hexagonal CeOF (P63/mmc) | DFT-PBEsol (remark: doubtful) | density of states within about 0.2 eV of the Fermi energy: 2.764 states/eV per atom